According to r²SCAN, a (001)-oriented Al$_2$Ge$_2$O$_7$ surface (C2/c, No. 15) (Al termination above 2 O) has a surface energy γ of 1.5 J m-2. According to r²SCAN, a (110)-oriented Mo$_2$WV surface (Fm$\bar{3}$m, No. 225) (Mo2WV termination above Mo2WV) has a surface energy γ of 3.2 J m-2. According to r²SCAN, a (110)-oriented Ga$_2$Pt$_2$Ba surface (P2$_1$/c, No. 14) (Ba termination above BaGa) has a surface energy γ of 0.8 J m-2. According to r2SCAN+rVV10, the (100) surface of Tl2CdSnTe4 (I-42m) (ending in 2 Te over Tl2CdSn) has a surface energy γ of 0.3 J m-2.